Crystal  Symmetry  System  Method  Electronic density of states near the Fermi level (within about 0.4 eV) [states/eV per atom]
C8Nb3Ta5  R-3m  N-on-C substitution (site 1 of 4), x_N = 4.17%  rMS-RPBEl  0.326
In4N2PSb  Amm2  S-on-Sb substitution, 1-in-4 replacement  MVS  0.083